At the DFT (r2SCAN) level, Hf2MoRu5B2 in P4/mbm shows a minimum Ru–B interatomic distance of 2.21 Å, a minimum Mo–Ru interatomic distance of 2.63 Å and a minimum Hf–B interatomic distance of 2.69 Å.

According to DFT (r2SCAN), SrFePdAl5 in Imm2 has a minimum Fe–Al interatomic distance of 2.32 Å, a minimum Pd–Al interatomic distance of 2.41 Å and a minimum Sr–Fe interatomic distance of 3.31 Å.